HoSb (space group Fm-3m), (110) surface, 4.3 Å film | DFT (PBEsol) | γ_surf: 0.64 J m-2
CdHg3S2Te2 (space group R3m), (11-20) surface, 8.7 Å film | MACE-MPA-0+D3(BJ) (machine-learned potential) | γ_surf: 0.24 J m-2
Ge1 V1 Y1(1 0 0) slab (space group P4/nmm), 9.6 Å slab | r2SCAN meta-GGA (remark: doubtful) | γ_surf: 1.65 J m-2
As1 Pd2 Te1(0 0 1) slab (space group P2_1/c), 8.6 Å slab | HSE12s (remark: doubtful: it includes the strain energy of another functional's geometry) | γ_surf: 0.66 J m-2
Pd5 S2(0 0 1) slab (space group C2/c), 10.7 Å slab | HSE06 hybrid DFT (remark: doubtful: it includes the strain energy of another functional's geometry) | γ_surf: 0.67 J m-2
Sn2HgS3 (space group I4/mmm), (110) surface, 11.5 Å film | DFT-LDA (remark: doubtful: it includes the strain energy of another functional's geometry) | γ_surf: 0.26 J m-2
Cu2 La1 Ni1(0 0 1) slab (space group P-1), 6.0 Å slab | AM05 (remark: doubtful: it includes the strain energy of another functional's geometry) | γ_surf: 1.58 J m-2
Cd2 Mg1 S3(1 0 0) slab (space group Cmc2_1), 6.1 Å slab | HSE06 hybrid DFT | γ_surf: 0.42 J m-2
Mg4IrPtAl2 (space group P-6m2), (11-20) surface, 10.8 Å film | DFT (PBEsol) | γ_surf: 1.41 J m-2
ThPt2 (space group I4/mmm), (001) surface, 14.3 Å film | r2SCAN meta-GGA | γ_surf: 1.17 J m-2
Fe2 Mo1 V1(1 1 0) slab (space group P4/mmm), 3.9 Å slab | DFT (PBEsol) (remark: doubtful) | γ_surf: 2.91 J m-2
Mg1 Pt2 Y1(1 1 0) slab (space group Fm-3m), 9.4 Å slab | DFT-LDA (remark: doubtful: it includes the strain energy of another functional's geometry) | γ_surf: 1.27 J m-2
Bi1 La6 Se5(0 1 0) slab (space group C2/m), 13.0 Å slab | DFT (PBEsol) | γ_surf: 0.96 J m-2
F6 Mg1 Mn2(10-11) slab (space group R-3), 9.2 Å slab | HSE06 hybrid DFT | γ_surf: 0.36 J m-2
cobalt pyrophosphate(0 1 0) slab (space group P2_1/c), 4.8 Å slab | HSE06 hybrid DFT (remark: not the ground state) | γ_surf: 0.62 J m-2
CdHgZnTe3 (space group P3m1), (11-20) surface, 4.5 Å film | DFT (PBEsol) | γ_surf: 0.20 J m-2
Mn1 Ni5(1 0 0) slab (space group Cmmm), 7.0 Å slab | MACE-MPA-0 (machine-learned potential) | γ_surf: 2.77 J m-2
Pb2HgO2Cl2 (space group C2/m), (110) surface, 7.3 Å film | DFT (PBEsol) | γ_surf: 0.31 J m-2
Pb4 Sn1 Te5(1 0 0) slab (space group I4/mmm), 9.1 Å slab | DFT-LDA (remark: doubtful: it includes the strain energy of another functional's geometry) | γ_surf: 0.36 J m-2
Ca4 In1 Pd1(1 0 0) slab (space group C2/c), 8.5 Å slab | vdW-DF2 (remark: doubtful: it includes the strain energy of another functional's geometry) | γ_surf: 0.67 J m-2
Au1 In1 Lu1(10-10) slab (space group P-62m), 13.3 Å slab | HSE06 hybrid DFT (remark: doubtful: it includes the strain energy of another functional's geometry) | γ_surf: 1.37 J m-2
Ba4 Ga1(0 0 1) slab (space group I4/m), 12.5 Å slab | SCAN+rVV10 (remark: doubtful: it includes the strain energy of another functional's geometry) | γ_surf: 0.58 J m-2
Ni1 O4 Rb4(0 1 0) slab (space group C2/m), 12.7 Å slab | r2SCAN+rVV10 (remark: doubtful: it includes the strain energy of another functional's geometry) | γ_surf: 0.72 J m-2
Au2 P1 Rb1 Se4(0 1 0) slab (space group I222), 4.0 Å slab | PET-OMAD-S (machine-learned potential) | γ_surf: 0.11 J m-2